First-principles data

With DFT-HSE06, we obtain for hafnium germanate (space group P4/nbm) a calculated lowest direct band-gap energy E_dir of 5.899 eV.

With DFT-PBE, we obtain for OsCaS3 (space group I4/mcm) a volume of 19.2 Å^3/atom.

Calculations on PbSn2Si2 (space group R3m) with DFT-PBEsol yield a heat of formation of 0.25 eV per atom.

Calculations on Ga4Al2N3As3 (space group P3m1) with PET-MAD-S 1.6 (machine-learned potential) yield a volume of 16.3 Å^3/atom.